First-principles data

formula  symmetry  case  method  work function [eV]
tetragonal MnAlSi  I4mm  (1 0 1) surface, outermost layer half a layer of Si, subsurface Mn  r²SCAN  4.7
tetragonal LaMnCoSi2  I-4m2  (0 0 1) surface, outermost layer half a layer of La, subsurface Si  r²SCAN  1.9
cubic niobium monoxide (NbO)  Pm-3m  (1 1 1) surface, outermost layer half a layer of O, subsurface Nb  r²SCAN  4.3
half-Heusler ScRhTe  -  (1 1 1) surface, outermost layer half a layer of Te, subsurface Sc  r²SCAN  4.5
delta-Pd2Al3  -  (10-10) surface, outermost layer PdAl, subsurface PdAl  r²SCAN  4.4
tetragonal Sc5Rh4Si10  P4/mbm  (2 2 1) surface, outermost layer half a layer of Si, subsurface ScSi4  r²SCAN  4.3
Heusler Pd2ZrAl  Fm-3m  (110) surface, ending in Pd2ZrAl over Pd2ZrAl  r²SCAN  3.9
Sc5Ag4Zn  P4/mmm  (001) surface, ending in Ag over Sc, Ag, Sc, Ag, Sc and Ag  r²SCAN  4.1